First-principles data

crystal & space group & theory & hole mass (along c) [m_e] & hole mass (along a) [m_e] & hole mass (along b) [m_e] \\
\hline
RbLiSm2S4 & Cmcm & r2SCAN+rVV10 & 0.73 & 2.4 & 4.8 \\